DFT results

Ag$_3$Zn$_7$Al (P3m1, #156) by r2SCAN => plasma frequency 6.70 eV, rms Fermi velocity 10.1 ×10⁵ m/s, resistivity times mean free path 11.9 ×10⁻¹⁶ Ω m², lowest plasma frequency 6.47 eV, highest plasma frequency 6.80 eV, resistivity times mean free path along best axis 11.7 ×10⁻¹⁶ Ω m²
Ca16Mg12Ga (Cm) by r2SCAN => plasma frequency 1.93 eV, rms Fermi velocity 2.40 ×10⁵ m/s, resistivity times mean free path 34.6 ×10⁻¹⁶ Ω m², lowest plasma frequency 1.81 eV, highest plasma frequency 2.01 eV, resistivity times mean free path along best axis 32.3 ×10⁻¹⁶ Ω m²
LaAg$_2$Zn (Fm-3m, #225) by r2SCAN => plasma frequency 5.23 eV, rms Fermi velocity 4.51 ×10⁵ m/s, resistivity times mean free path 9.32 ×10⁻¹⁶ Ω m²
Cs$_2$RbAgBr$_5$ (Cmc2$_1$, #36) by r2SCAN+rVV10 => plasma frequency 1.20 eV, rms Fermi velocity 3.04 ×10⁵ m/s, resistivity times mean free path 121 ×10⁻¹⁶ Ω m², lowest plasma frequency 0.13 eV, highest plasma frequency 2.06 eV, resistivity times mean free path along best axis 41.9 ×10⁻¹⁶ Ω m²